First-principles data

| Compound | Space group | System | Method | Remark | Result | experimental value |
|---|---|---|---|---|---|---|
| wurtzite GaP | P6_3mc, No. 186 | +1.5% uniaxial strain along [1-100] | WC | - | hole effective mass (harmonic mean over directions) 0.254 mₑ | unstrained GaP (sphalerite, F-43m): hole mass = 0.67 m_e |
| BiSeCl | Pnma, No. 62 | - | PBE | - | hole effective mass (harmonic mean over directions) 1.342 mₑ | - |
| cubic BaTiO3 | Pm-3m | +4.5% uniaxial strain along [001], other dimensions held | PBEsol | doubtful | hole effective mass (harmonic mean over directions) 1.172 mₑ | - |
| CaTiMoO6 | P312, No. 149 | - | PBEsol | doubtful | hole effective mass (harmonic mean over directions) 1.849 mₑ | - |
| Al6N5P | Cm | -1% biaxial strain in the (001) plane | PBE | doubtful | hole effective mass (harmonic mean over directions) 0.398 mₑ | - |
| BeZn2S2Se | P3m1, No. 156 | - | PBEsol | - | hole effective mass (harmonic mean over directions) 0.352 mₑ | - |
| BeZn3Te4 | R3m, No. 160 | - | PBEsol | - | hole effective mass (harmonic mean over directions) 0.224 mₑ | - |
| YTaBr7Cl | P1 | -2.4% biaxial strain in the (100) plane | PBE+D3(BJ) | doubtful | hole effective mass (harmonic mean over directions) 2.244 mₑ | - |
| ScSbSe2Te | R3m, No. 160 | +2.25% uniaxial strain along [1-100] | LDA | - | hole effective mass (harmonic mean over directions) 0.374 mₑ; total energy per atom referenced to zero strain 2.897 meV per atom; longitudinal stress in uniaxial tension (+) or compression (−) 1.599 GPa | - |
| Ba2TiSnO6 | Pmm2, No. 25 | - | PBEsol | doubtful | hole effective mass (harmonic mean over directions) 1.113 mₑ | - |
| In3GaP4 | R3m, No. 160 | -0.8% biaxial strain in the (0001) plane | PBEsol+D3(BJ) | - | hole effective mass (harmonic mean over directions) 0.166 mₑ; total energy per atom referenced to zero strain 1.395 meV per atom; mean biaxial stress (tension positive) -1.208 GPa | - |
| Al6MoO12 | R-3, No. 148 | +2.25% shear strain between [11-20] and [1-100] | SCAN | doubtful | hole effective mass (harmonic mean over directions) 1.011 mₑ | - |
| rock-salt MgS | Fm-3m | +1% biaxial strain in the (001) plane | WC | - | hole effective mass (harmonic mean over directions) 0.487 mₑ | - |
| PbHgS2 | P3m1 | on the lattice of PbCdS2 | PBE | - | hole effective mass (harmonic mean over directions) 0.701 mₑ | - |
| RbPb2I5 | I4/mcm, No. 140 | at 6 GPa | PBEsol | - | hole effective mass (harmonic mean over directions) 0.564 mₑ | - |
| GaAl3P3As | Cm | - | PBE | - | hole effective mass (harmonic mean over directions) 0.276 mₑ | - |
| GaAl4P5 | Cm, No. 8 | - | PBEsol | - | hole effective mass (harmonic mean over directions) 0.318 mₑ | - |
| PbSrTi2O6 | Amm2, No. 38 | - | PBE | - | hole effective mass (harmonic mean over directions) 1.494 mₑ | - |
| InGaSSe | Pm, No. 6 | -0.75% uniaxial strain along [100] | LDA | - | hole effective mass (harmonic mean over directions) 0.179 mₑ | - |
| HgZn5S6 | Pm, No. 6 | - | PBEsol | - | hole effective mass (harmonic mean over directions) 0.368 mₑ | - |
| Pb2Ge2Se2TeS | Pm | - | rVV10 | - | hole effective mass (harmonic mean over directions) 0.342 mₑ | - |
| Na4H3F | Pm-3m, No. 221 | +0.5% uniaxial strain along [110] | PBEsol | doubtful | hole effective mass (harmonic mean over directions) 1.398 mₑ | - |
| ScNbO4 | Cmmm, No. 65 | -1.2% biaxial strain in the (010) plane | PBE | - | hole effective mass (harmonic mean over directions) 2.200 mₑ; total energy per atom referenced to zero strain 6.389 meV per atom; mean biaxial stress (tension positive) -7.030 GPa | - |
| WMo3S6Se2 | Cm, No. 8 | at 4 GPa | GFN1-xTB (tight binding) | - | hole effective mass (harmonic mean over directions) 0.725 mₑ | - |